DFT results

low-density amorphous structure of InGaZnO4 at 5.24 grams per cubic centimetre, O atom (bonded to 1 In, 2 Ga and 1 Zn at 1.81 to 2.63 Å), melt-quench model no. 1, without defects; HSE06 on r2SCAN geometries (remark: such values missed their lab check; a learned potential made the glass; the sign means little, as η is near 1); ¹⁷O quadrupolar coupling constant C_Q: -3.07 MHz
a-In–Ga–Zn–O with cation ratio In:Ga:Zn = 2:1:3, O atom (bonded to 2 In and 2 Zn at 2.01 to 2.23 Å) (the higher in coupling of 2 such), melt-quench model no. 2, without defects; HSE06 on r2SCAN geometries (remark: such values missed their lab check; a learned potential made the glass); ¹⁷O quadrupolar coupling constant C_Q: 3.60 MHz